First-principles data

Crystal, Symmetry, Functional, Remark, Bulk over shear modulus, Longitudinal sound speed [km/s], Transverse sound speed [km/s], Mean sound speed [km/s], Debye temperature [K], Minimum lattice thermal conductivity [W/(m K)]
orthorhombic KSbF4, "Pmmn, orthorhombic", r2SCAN meta-GGA, -, 1.62, 3.17, 1.85, 2.05, 234, 0.56
triclinic Mg3Mn5O4(BO3)4, "P1, triclinic", r2SCAN+U, -, 2.04, 7.56, 4.12, 4.59, 637, 1.9
RhPd3Zn4, Pmmm, r2SCAN meta-GGA, "metallic, and in good metals electrons carry most of the heat", 2.62, 4.98, 2.50, 2.81, 349, 0.97
Na2BeGeO4, P21/c, r2SCAN meta-GGA, -, 1.75, 6.52, 3.71, 4.13, 546, 1.5